First-principles data

compound	symmetry	method	result
K2SrNiN6O12	Fm-3	r2SCAN+U	average atomic basin volume of potassium from Bader analysis 20.3 Å3; average atomic basin volume of strontium from Bader analysis 15.9 Å3; average atomic basin volume of nickel from Bader analysis 9.2 Å3; average atomic basin volume of nitrogen from Bader analysis 7.8 Å3; average atomic basin volume of oxygen from Bader analysis 14.6 Å3
PtEuSb	Pnma	DFT-r2SCAN	average atomic basin volume of europium from Bader analysis 19.3 Å3; average atomic basin volume of platinum from Bader analysis 26.1 Å3; average atomic basin volume of antimony from Bader analysis 24.8 Å3
tetragonal BaO2	I4/mmm	DFT-r2SCAN	average atomic basin volume of barium from Bader analysis 22.6 Å3; average atomic basin volume of oxygen from Bader analysis 13.6 Å3
Pt2NaSe3	P63mc	DFT-r2SCAN	average atomic basin volume of sodium from Bader analysis 10.5 Å3; average atomic basin volume of platinum from Bader analysis 22.6 Å3; average atomic basin volume of selenium from Bader analysis 27.3 Å3
IrMgLa4	F-43m	DFT-r2SCAN	average atomic basin volume of lanthanum from Bader analysis 30.4 Å3; average atomic basin volume of magnesium from Bader analysis 31.0 Å3; average atomic basin volume of iridium from Bader analysis 32.7 Å3
RaCm2Si2S8	Cc	r2SCAN+rVV10	average atomic basin volume of radium from Bader analysis 30.3 Å3; mean Bader volume per curium atom 19.9 Å3; average atomic basin volume of silicon from Bader analysis 5.5 Å3; average atomic basin volume of sulfur from Bader analysis 29.6 Å3
GeP7	P21/c	DFT-r2SCAN	average atomic basin volume of germanium from Bader analysis 25.0 Å3; average atomic basin volume of phosphorus from Bader analysis 21.2 Å3
Y4SiBiSe2	P2/m	r2SCAN+rVV10	average atomic basin volume of yttrium from Bader analysis 16.4 Å3; average atomic basin volume of silicon from Bader analysis 35.3 Å3; average atomic basin volume of bismuth from Bader analysis 40.2 Å3; average atomic basin volume of selenium from Bader analysis 33.7 Å3
Au2AgPtCa4	R-3m	DFT-r2SCAN	average atomic basin volume of calcium from Bader analysis 13.7 Å3; average atomic basin volume of platinum from Bader analysis 33.8 Å3; average atomic basin volume of silver from Bader analysis 29.6 Å3; average atomic basin volume of gold from Bader analysis 33.2 Å3
NaV3P3O12	Ima2	r2SCAN+U	average atomic basin volume of sodium from Bader analysis 9.9 Å3; average atomic basin volume of vanadium from Bader analysis 8.6 Å3; average atomic basin volume of phosphorus from Bader analysis 2.8 Å3; average atomic basin volume of oxygen from Bader analysis 14.7 Å3
Co2ZrSc2	C2/c	DFT-r2SCAN	average atomic basin volume of scandium from Bader analysis 12.2 Å3; average atomic basin volume of zirconium from Bader analysis 19.0 Å3; average atomic basin volume of cobalt from Bader analysis 22.7 Å3
Ga6IrY2	C2/m	DFT-r2SCAN	average atomic basin volume of yttrium from Bader analysis 15.7 Å3; average atomic basin volume of iridium from Bader analysis 24.1 Å3; average atomic basin volume of gallium from Bader analysis 18.3 Å3